Simulation summary

- homogeneous gas-phase protolytic reaction between In(CH₃)₃ and CH₃CH₂OH producing In(CH₃CH₂O)(CH₃)₂ and CH₄: ωB97X-D3(BJ) In–C bond distance (reacting bond, first reactant) 2.15 angstrom, MBO(In–C) for the reacting bond in the first reactant 1.03, Hirshfeld atomic charge on indium in reactant 1 0.60 e, r(H-O) for the reacting bond of reactant 2 0.96 angstrom, Mayer's bond order for the reacting hydrogen-oxygen bond in the second-listed reactant 0.98